ordered NbSe<sub>1.75</sub>Te<sub>0.25</sub> in No. 156 by PW91 (remark: doubtful) → density of states within about 0.4 eV of the Fermi level 0.740 states/eV per atom
Hf<sub>2</sub>TiGeO<sub>8</sub> in No. 3 by r2SCAN meta-GGA → calculated band gap 3.52 eV
(100) KAuS surface in No. 63, slab thickness = 9.4 Å by HSE06@PBE → calculated smallest direct gap 2.930 eV
CsCl-type ScAl, In dopant on an Al site, 1 of 16 replaced by r2SCAN meta-GGA → density of states within about 0.4 eV of the Fermi level 0.468 states/eV per atom
Mn3Ni6InGa2 in P-3m1 by GGA-PBE (remark: without LO-TO splitting) → highest zone-center phonon frequency 254 cm-1
IrPdGe in No. 129 by RPBE → density of states within about 0.2 eV of the Fermi level 0.668 states/eV per atom
ScZnInO<sub>4</sub> in No. 160 by GGA-PBEsol → bulk modulus 156 GPa
W2Mo, (001) film, about 14 Å thick, with Ta for the outermost W by GGA-PBEsol → mean distance to the nearest neighbour 2.702 Å, height between the outermost atoms 12.47 Å, distance from a replaced site to the nearest atom of the rest of the film 2.688 Å
WMoSe<sub>3</sub>Te in No. 10, two-dimensional (2D) nanosheet, thickness 1 layer by DFT-LDA (remark: doubtful) → electron affinity 3.64 eV
(11-20) GeSnSSe surface in No. 160, slab thickness = 8.0 Å by DFT-LDA → electron affinity 4.00 eV
CuPt-ordered Ga<sub>0.5</sub>Al<sub>0.5</sub>As by GGA-PBEsol → lattice constant a 4.012 Å, lattice constant c 19.65 Å
PbCdSSe in R3m, (11-20) surface, 8.2 Å film by HSE03 → electron affinity 3.42 eV
(110) disodium triselenide surface in No. 36, slab thickness = 5.8 Å by PET-MAD-S 1.6 (machine-learned potential) → surface energy 0.19 J/m2
Cd<sub>3</sub>ZnSSe<sub>3</sub> in No. 160, neutral Se monovacancy, 32-atom supercell, referenced to the pure elements by PET-OMat-S (machine-learned potential) → formation energy 2.47 eV
ordered Ta<sub>0.5</sub>Nb<sub>0.5</sub>Sb in No. 44 by GGA-PBEsol → lattice constant a 3.687 Å, lattice constant b 3.711 Å, lattice constant c 12.09 Å
HfZr2Se6, S substituting for Se in a sheet, 1 in 24 by HSE06 hybrid DFT → ionization energy 6.03 eV
Bi4S3Te3 in C2/m by PBE+D3(BJ) → volume 30.3 Å³/atom
(100) ordered Si<sub>0.5</sub>Sn<sub>0.5</sub> surface in No. 25, H-capped slab of thickness 14.7 Å by PET-OMat-S (machine-learned potential) → surface energy relative to the bulk and H2 molecules 0.122 J/m²
(110) L10 iron platinum surface, slab thickness = 11.4 Å by LDA (VWN) (remark: doubtful: it includes the strain energy of another functional's geometry) → surface energy 2.75 J/m2
boron nitride in No. 187, C dopant on a N site (site 1 of 2), 3.12% C doping by r2SCAN+rVV10 → net spin moment of the cell 1 μB, largest spin moment on one atom 0.229 μB
ordered Sn<sub>0.5</sub>Ge<sub>0.5</sub>Se<sub>2</sub>, two-dimensional (2D) nanosheet by MS2 → ionization energy 5.91 eV
CaCd<sub>3</sub>, (111)-oriented film, thickness of about 13 Å, with substitution of the outermost Ca by Y by revPBE → work function 3.33 eV
Si4GeC3 in P-43m, P substituting for Ge, 1 in 4 by DFT-LDA → density of states within about 0.4 eV of the Fermi level 0.047 states/eV per atom
TiSnO<sub>4</sub> in No. 65, vanadium dopant on a Ti site, 1 of 4 replaced by HSE06+D3(BJ) → calculated gap between filled and empty levels 3.094 eV, net spin moment of the cell 1 μB, largest spin moment on one atom 0.814 μB